Computed values

Task: estimate the PBEsol on HSE06 geometries result for the yttrium-tungsten pair (Y_Zr–W_Hf) in HfZrO₄ (HZO) (Pc) (polar orthorhombic phase, Hf and Zr in alternate (001) planes, charge -1, spin 1, about C1 symmetry, nucleus: O with 1 W at 2.10 Å, 2 Zr at 2.15 to 2.30 Å and 1 Hf at 2.22 Å, 2.1 Å from the atom with the most spin) (remark: the sign means little, as η is near 1).
Answer: quadrupole coupling eQVzz/h of ¹⁷O -1.46 MHz

Task: estimate the r2SCAN on HSE06 geometries result for tungsten at the zirconium position (W_Zr) in monoclinic zirconia (charge 0, spin 1, about C1 symmetry, nucleus: O with 2 Zr at 2.05 to 2.13 Å and 1 W at 2.06 Å, 2.06 Å from the atom with the most spin).
Answer: quadrupole coupling eQVzz/h of ¹⁷O -2.72 MHz and net spin on the atom (in its Voronoi cell) 0.083 electrons

Q: What does PBEsol on HSE06 geometries give for the yttrium-hafnium pair (Y_Al–Hf_Al) in alpha-alumina (charge 0, spin 1/2, about C3 symmetry, nucleus: O with 3 Al at 1.84 to 1.98 Å and 1 Hf at 2.04 Å, 2.04 Å from the atom with the most spin, mean of 3 alike) (remark: the sign means little, as η is near 1)?
A: The quadrupole coupling eQVzz/h of ¹⁷O is 2.40 MHz.

Q: What does PBEsol on HSE06 geometries give for C on O's site next to Nb on Hf's site in monoclinic HfO2 (P21/c) (charge -2, spin 1/2, on the O site with 4 Hf at a mean 2.20 Å, about C1 symmetry, nucleus: O with 2 Hf at 2.03 to 2.09 Å and 1 Nb at 2.10 Å, 2.1 Å from the atom with the most spin) (remark: the sign means little, as η is near 1)?
A: The quadrupole coupling eQVzz/h of ¹⁷O is -1.43 MHz.

Task: estimate the DD-PBE0 on HSE06 geometries result for F on O's site next to N on O's site in MgO (Fm-3m) (charge +1, spin 1/2, about C2 symmetry, nucleus: O with 6 Mg at 2.09 to 2.11 Å, 3.02 Å from the atom with the most spin, mean of 2 alike) (remark: the sign means little, as η is near 1).
Answer: quadrupole coupling eQVzz/h of ¹⁷O 0.14 MHz

Q: What does r2SCAN on HSE06 geometries give for the oxygen-germanium pair (Oᵢ–Ge_Ga) in beta-gallium oxide (C2/m) (charge 0, spin 1/2, on the Ga site with 4 O at a mean 1.84 Å, about C1 symmetry, nucleus: O with 1 Ge at 1.88 Å, 1 Ga at 1.99 Å and 1 O at 2.00 Å, part of the defect and with the most spin) (remark: this charge is never the stable one)?
A: The quadrupole coupling eQVzz/h of ¹⁷O is -9.07 MHz and the net spin on the atom (in its Voronoi cell) is 0.583 electrons.